Simulation summary

gaseous AlCpCl2, name: dichloro(cyclopentadienyl)aluminium by binary-encounter-Bethe (BEB) theory on Hartree-Fock orbitals with an ωB97M-V threshold (remark: not checked against measurements) -> total electron-impact ionization cross section Q<sub>ion</sub>(70 eV) 18.8 Å², total electron-impact ionization cross section Q<sub>ion</sub>(100 eV) 18.1 Å², total electron-impact ionization cross section Q<sub>ion</sub>(200 eV) 14.1 Å², total electron-impact ionization cross section Q<sub>ion</sub>(500 eV) 8.17 Å², total electron-impact ionization cross section Q<sub>ion</sub>(1000 eV) 4.92 Å²
SiH<sub>2</sub>Cl<sub>2</sub>–NiSi(010) adsorption system (nickel/silicon surface termination, Miller indices in the b < a < c setting) by rev-vdW-DF2 (remark: this method missed its lab check on binding energies) -> adsorption free energy in the harmonic approximation at 200 °C and 10 Pa 0.28 eV, adsorption free energy in the harmonic approximation at 300 °C and 10 Pa 0.54 eV, adsorption free energy in the harmonic approximation at 400 °C and 10 Pa 0.80 eV